DFT results

compound, space group, method, bulk modulus B [GPa]
VNi2Si3, R3m, PET-OMat-S (machine-learned potential), 149
rhombohedral BaIn2O4, "R-3m, No. 166", vdW-DF2, 77